Q: What does rev-vdW-DF2 give for F(ads) on Ir(111) predosed with I to 2.9 atoms per nm² (surface cell area 1.03 nm²)?
A: The nearest surface Ir distance from adsorbate F is 2.00 Å.